DFT results

When Tm4Pt17Al3 intermetallic (Pmmm) is calculated with DFT-r2SCAN (remark: 4f moments left out), the net magnetization is 0.00 μB/atom. When NaInTe2 (I4/mcm) is calculated with DFT-r2SCAN, the net magnetization is 0.00 μB/atom. We ran DFT-r2SCAN on CsCd2Sb2 (cesium cadmium antimonide) (I4/mmm) and found that its enthalpy of formation is -0.36 eV atom⁻¹. We ran DFT-r2SCAN on BaPtP (barium platinum phosphide) (P-6m2) and found that its net magnetization is 0.00 μB/atom.